compound, symmetry, case, theory, remark, number of unpaired electrons (q = 0), number of unpaired electrons (q = -1)
orthorhombic SiSe2, -, N dopant on a Se site (N_Se), r2SCAN+rVV10 with HSE06 band edges, further charges may be stable, 1, 0.00
Cu6SnWSe8, F-43m, W vacancy, r2SCAN with HSE06 band edges, -, 0.00, 1